{"compound": "Sn2Si2GeC3", "space_group": "No. 160", "method": "r2SCAN meta-GGA", "remark": "doubtful: it includes the strain energy of another functional's geometry", "energy of mixing from SnSiGe2 and SnSiC2 in the R3m structure [meV/atom]": 98.26}
{"compound": "Sn2Si2Ge3C", "space_group": "No. 160", "method": "PET-OMAD-S (machine-learned potential)", "remark": "doubtful: the cell and its end members may not have kept one structure", "energy of mixing from SnSiGe2 and SnSiC2 in the R3m structure [meV/atom]": 102.0}
{"compound": "SnSiGeC", "space_group": "No. 160", "method": "r2SCAN meta-GGA", "remark": "doubtful: it includes the strain energy of another functional's geometry", "energy of mixing from SnSiGe2 and SnSiC2 in the R3m structure [meV/atom]": 124.5}